crystal  case  theory  remark  result
amorphous SiO2 with 4.1 OH per nm²  reaction Mo(MeCp)(CO)2(NO) → Mo(MeCp)(CO)(NO)* + CO (Mo(MeCp)(CO)2(NO) = dicarbonyl(methylcyclopentadienyl)(nitrosyl)molybdenum) at a full inhibitor layer of acetic acid (bound by AcOH + OH* → C2H3O2* + H2O; 3.4 per nm²), less one molecule per cell,, 1.45 nm² cell  HSE06-D3(BJ)//r²SCAN+rVV10  not checked against measurements; an unconfirmed saddle; one patch of a glass that a learned potential made; the slab has a lower form  energy of the transition state with respect to the separated reactants 1.10 eV; energy barrier with respect to the adsorbed state 1.87 eV; transition-state destabilization by the inhibitor (positive if raised), inhibited minus uninhibited surface at their respective best sites 0.31 eV
NH₂/NH-terminated amorphous Si₃N₄ (4.3 NH₂/nm², 4.3 NH/nm²)  reaction N-H* + HfCl4 → N-HfCl3* + HCl at a full inhibitor layer of phenol (bound by phenol → C6H5O* + H*; 1.7 per nm²), slab cell with a surface area of 1.16 nm²  optB88-vdW//r²SCAN+rVV10  not checked against measurements; its edge-sharing tetrahedra may be unusually reactive; one patch of a glass that a learned potential made; the slab has a lower form  energy of the transition state with respect to the separated reactants -1.36 eV; energy barrier with respect to the adsorbed state 0.59 eV; transition-state destabilization by the inhibitor (positive if raised), inhibited minus uninhibited surface at their respective best sites -0.13 eV; reaction energy before product desorption, relative to the separated reactants -2.02 eV; ΔE, separated reactants → separated products -0.92 eV
clean Mo(110)  reaction Si(NCO)4 → Si(NCO)3* + NCO* at a full inhibitor layer of butanethiol (bound by BuSH → C4H9S* + ½ H2; 5.9 per nm²), slab cell with a surface area of 1.54 nm²  rev-vdW-DF2//r²SCAN+rVV10  not checked against measurements; the inhibitors move aside, over an unknown barrier; the top may be a constrained point on the way into the layer  energy of the transition state with respect to the separated reactants 3.03 eV; transition-state destabilization by the inhibitor (positive if raised), inhibited minus uninhibited surface at their respective best sites 6.77 eV
OH-covered wurtzite CoO(0001) (5.7 bridging OH/nm²) as a model for the native oxide on Co  reaction Ru(tmm)(CO)3 → Ru(tmm)(CO)2* + CO (Ru(tmm)(CO)3 = tricarbonyl(trimethylenemethane)ruthenium) at a full inhibitor layer of butylphosphonic acid (bound by BuPO3H2 → PC4H10O3* + H*; 2.8 per nm²), less one molecule per cell,, slab cell with a surface area of 1.40 nm²  r²SCAN+rVV10  not checked against measurements; an unconfirmed saddle  energy of the transition state with respect to the separated reactants 0.78 eV; energy barrier with respect to the adsorbed state 1.75 eV; transition-state destabilization by the inhibitor (positive if raised), inhibited minus uninhibited surface at their respective best sites 0.09 eV
clean W(110)  reaction Mo(CO)6 → Mo(CO)6* (between the inhibitors) at a full inhibitor layer of (dimethylamino)dimethyl(octyl)silane (bound by SiMe2(nOct)(NMe2) → SiC11H26N* + CH3*; 1.3 per nm²), slab cell with a surface area of 1.48 nm²  r²SCAN+rVV10  not checked against measurements; the inhibitors move aside, over an unknown barrier; the top may be a constrained point on the way into the layer  energy of the transition state with respect to the separated reactants -0.15 eV; energy barrier with respect to the adsorbed state 0.52 eV
bare (100) face of TiN  reaction [C7H8N]* + Ru(tmm)(CO)3 → [C7H8N]Ru(tmm)(CO)2* + CO (Ru(tmm)(CO)3 = tricarbonyl(trimethylenemethane)ruthenium) at a full inhibitor layer of p-toluidine (bound by toluidine → C7H8N* + ½ H2; 5.6 per nm²), less one molecule per cell,, slab cell with a surface area of 1.78 nm²  rev-vdW-DF2//r²SCAN+rVV10  not checked against measurements; from a constrained structure, not a true saddle  energy of the transition state with respect to the separated reactants 8.92 eV
hydroxylated monoclinic ZrO₂(1̄11) with 4.5 bridging OH nm⁻²  reaction Zr(NMe2)4 → Zr(NMe2)3* + NMe2* (Zr(NMe2)4 = tetrakis(dimethylamido)zirconium) at a full inhibitor layer of aniline (bound by aniline + OH* → C6H6N* + H2O; 2.3 per nm²), less one molecule per cell,, slab cell with a surface area of 1.33 nm²  ωB97M-V//r²SCAN+rVV10  not checked against measurements  energy of the transition state with respect to the separated reactants -1.65 eV; energy barrier with respect to the adsorbed state 0.81 eV; transition-state destabilization by the inhibitor (positive if raised), inhibited minus uninhibited surface at their respective best sites 0.24 eV
clean Cu(111)  reaction Ta(NtBu)(NMe2)3 → Ta(NtBu)(NMe2)2* + NMe2* (Ta(NtBu)(NMe2)3 = (tert-butylimido)tris(dimethylamido)tantalum) at a full inhibitor layer of butanethiol (bound by BuSH → C4H9S* + ½ H2; 6.1 per nm²), slab cell with a surface area of 1.48 nm²  r²SCAN+rVV10  not checked against measurements; a higher saddle may lie on the way; a surface atom is drawn up, over an unknown barrier; from a constrained structure, not a true saddle; includes a rearrangement of the surface  energy of the transition state with respect to the separated reactants 2.10 eV; energy barrier with respect to the adsorbed state 2.65 eV; transition-state destabilization by the inhibitor (positive if raised), inhibited minus uninhibited surface at their respective best sites 3.48 eV
amorphous HfO₂ film surface with an areal OH density of 6.7/nm²  reaction [C7H17NO2Si]H* + Hf(NMe2)4 → [C7H17NO2Si]Hf(NMe2)3* + HNMe2 (Hf(NMe2)4 = tetrakis(dimethylamido)hafnium) at a full inhibitor layer of (3-aminopropyl)triethoxysilane (bound by APTES + H* → SiC7H18NO2* + C2H6O; 1.7 per nm²), slab cell with a surface area of 1.19 nm²  rev-vdW-DF2//r²SCAN+rVV10  not checked against measurements; one patch of a glass that a learned potential made  energy of the transition state with respect to the separated reactants -0.06 eV; energy barrier with respect to the adsorbed state 0.73 eV; reaction energy before product desorption, relative to the separated reactants -0.63 eV; ΔE, separated reactants → separated products -0.19 eV
hydroxylated (0001) surface of hexagonal La₂O₃ with 10.0 OH groups per nm²  reaction MoO2Cl2 → MoO2Cl* + Cl*, slab cell with a surface area of 1.20 nm²  ωB97M-V//r²SCAN+rVV10  r2SCAN+rVV10 missed its lab check on barriers; a higher saddle may lie on the way; an unconfirmed saddle; other bonds change too; the slab has a lower form; the surface has many forms, and lower ones may exist  energy of the transition state with respect to the separated reactants -2.97 eV
clean Co(0001)  reaction RuCp2 → Ru(C5H5)* + C5H5* (RuCp2 = bis(cyclopentadienyl)ruthenium), slab cell with a surface area of 0.84 nm²  rev-vdW-DF2//r²SCAN+rVV10  r2SCAN+rVV10 missed its lab check on barriers; a higher saddle may lie on the way; crowded by its periodic images  energy of the transition state with respect to the separated reactants -0.48 eV
adsorbate-free (010) face of NiSi (Miller indices referred to the Pnma cell with b shortest)  reaction MoCl5 → MoCl4* + Cl* at a full inhibitor layer of butanethiol (bound by BuSH → C4H9S* + H*; 4.4 per nm²), slab cell with a surface area of 1.13 nm²  rev-vdW-DF2//r²SCAN+rVV10  not checked against measurements; the slab has a lower form  energy of the transition state with respect to the separated reactants 0.35 eV
hydroxylated rutile SnO2(110), with 4.7 terminal OH and 4.7 bridging OH per nm²  reaction O-H* + HfCl4 → O-HfCl3* + HCl at a full inhibitor layer of (dimethylamino)trimethylsilane (bound by SiMe3(NMe2) + H* → SiC3H9* + C2H7N; 2.3 per nm²), 1.29 nm² cell  rev-vdW-DF2//r²SCAN+rVV10  not checked against measurements; from a constrained structure, not a true saddle; sensitive to the slab's thickness  energy of the transition state with respect to the separated reactants 1.74 eV; energy barrier with respect to the adsorbed state 1.99 eV; transition-state destabilization by the inhibitor (positive if raised), inhibited minus uninhibited surface at their respective best sites 2.42 eV
amorphous Al₂O₃ film surface with an areal OH density of 7.2/nm²  reaction O-H* + MoCl5 → O-MoCl4* + HCl at a full inhibitor layer of octylphosphonic acid (bound by OctPO3H2 → OctPO3H2*; 4.5 per nm²), less one molecule per cell,, slab cell with a surface area of 1.11 nm²  rev-vdW-DF2//r²SCAN+rVV10  not checked against measurements; from a constrained structure, not a true saddle; one patch of a glass that a learned potential made; the reference layer relaxed to a lower form; the slab has a lower form; the true top may be higher  energy of the transition state with respect to the separated reactants 0.52 eV; energy barrier with respect to the adsorbed state 1.43 eV; transition-state destabilization by the inhibitor (positive if raised), inhibited minus uninhibited surface at their respective best sites 1.53 eV
bare (110) face of NiAl  reaction MoCl5 → MoCl4* + Cl* at a full inhibitor layer of butanethiol (bound by BuSH → C4H9S* + ½ H2; 6.5 per nm²), less one molecule per cell,, slab cell with a surface area of 0.92 nm²  optB88-vdW//r²SCAN+rVV10  not checked against measurements; from a constrained structure, not a true saddle; the inhibitors move aside, over an unknown barrier; the reference layer relaxed to a lower form; the top may be a constrained point on the way into the layer  energy of the transition state with respect to the separated reactants 0.64 eV
W native oxide, modeled as a-WO₃ with 4.1 OH/nm²  reaction [C4H9O3P]H* + MoO2Cl2 → [C4H9O3P]MoO2Cl* + HCl at a full inhibitor layer of butylphosphonic acid (bound by BuPO3H2 + OH* → PC4H10O3* + H2O; 1.4 per nm²), less one molecule per cell,, slab cell with a surface area of 1.46 nm²  ωB97M-V//r²SCAN+rVV10  not checked against measurements; a lower path may exist; from a constrained structure, not a true saddle; one patch of a glass that a learned potential made; the products lie above the transition state  energy of the transition state with respect to the separated reactants -0.15 eV
native oxide of molybdenum, modeled as amorphous MoO₃ with 4.1 OH per nm²  reaction O-H* + MoO2Cl2 → O-MoO2Cl* + HCl at a full inhibitor layer of pyridine (bound by pyridine → C5H4N* + H*; 2.0 per nm²), less one molecule per cell,, slab cell with a surface area of 1.46 nm²  HSE06-D3(BJ)//r²SCAN+rVV10  not checked against measurements; a lower path may exist; from a constrained structure, not a true saddle; one patch of a glass that a learned potential made; the constraint may raise the top  energy of the transition state with respect to the separated reactants 0.26 eV; transition-state destabilization by the inhibitor (positive if raised), inhibited minus uninhibited surface at their respective best sites 0.01 eV
product state of O-H* + Mo(PhEt)2 → O-Mo(PhEt)(PhEt·H)* on a-Ta₂O₅ at 4.7 OH nm⁻²  reaction Mo(PhEt)(PhEt·H)* + H2 → MoH(PhEt)* + PhEt·H2, slab cell with a surface area of 1.27 nm²  r²SCAN+rVV10  not checked against measurements; a lower path may exist; a structure isn't fully relaxed; one patch of a glass that a learned potential made; the precursor's own reaction is doubtful; the reference surface isn't in its lowest form; the saddle may be that of another motion; the slab has a lower form; the surface rearranged as it relaxed  energy of the transition state with respect to the separated reactants 0.85 eV
Si(100)-(2×1):NH₂,H (one pair per dimer, NH₂ confined to one side of the dimer row)  reaction [C4H9S]* + MoCl5 → Cl* + [C4H9S]MoCl4 at a full inhibitor layer of butanethiol (bound by BuSH + NH2* → C4H9S* + NH3; 3.4 per nm²), less one molecule per cell,, slab cell with a surface area of 1.18 nm²  HSE06-D3(BJ)//r²SCAN+rVV10  not checked against measurements; an unconfirmed saddle  energy of the transition state with respect to the separated reactants -0.24 eV; energy barrier with respect to the adsorbed state 1.02 eV
bare Ru(0001)  reaction Ru(tmm)(CO)3 → C7H5O3Ru* + H* (by C-H scission; Ru(tmm)(CO)3 = tricarbonyl(trimethylenemethane)ruthenium) at a full inhibitor layer of diethyl disulfide (bound by Et2S2 → 2 C2H5S*; 2.5 per nm²), 1.57 nm² cell  optB88-vdW//r²SCAN+rVV10  not checked against measurements; an unconfirmed saddle; the inhibitors move aside, over an unknown barrier  energy of the transition state with respect to the separated reactants 0.55 eV; energy barrier with respect to the adsorbed state 1.06 eV; transition-state destabilization by the inhibitor (positive if raised), inhibited minus uninhibited surface at their respective best sites 3.27 eV
disordered RuO2 layer on Ru(0001), with 3.8 OH per nm² (a model of ruthenium's native oxide)  reaction O-H* + Hf(NMe2)4 → O-Hf(NMe2)3* + HNMe2 (Hf(NMe2)4 = tetrakis(dimethylamido)hafnium) at a full inhibitor layer of butanethiol (bound by BuSH + OH* → C4H9S* + H2O; 3.8 per nm²), less one molecule per cell,, 1.57 nm² cell  r²SCAN+rVV10  not checked against measurements; an unconfirmed saddle; its electronic state is in doubt; one patch of a glass that a learned potential made; the reference layer relaxed to a lower form  energy of the transition state with respect to the separated reactants 0.09 eV; transition-state destabilization by the inhibitor (positive if raised), inhibited minus uninhibited surface at their respective best sites 3.42 eV
hydroxylated wurtzite ZnO(0001), with 5.6 bridging OH per nm²  reaction MoCl5 → MoCl3* + Cl* + Cl* (in which further bonds part too), 1.08 nm² cell  rev-vdW-DF2//r²SCAN+rVV10  r2SCAN+rVV10 missed its lab check on barriers; a lower path may exist; other bonds change too; the polar slab has an unscreened field  energy of the transition state with respect to the separated reactants -3.77 eV